DFT results

formula	system	method	remark	electron capture cross-section σn at 300 K via direct multiphonon emission, defect charge q = +1 before capture [cm²]
monoclinic gallium oxide	Os_Ga, on Ga bonded to 6 O at 2.00 Å on average, magnetization 2 μB per cell at charge +1 and 1 μB per cell at charge 0	r2SCAN + one-dimensional multiphonon theory with HSE06 coupling	other routes probably dominate; such values missed their lab check badly, and real capture can be far faster	4e-19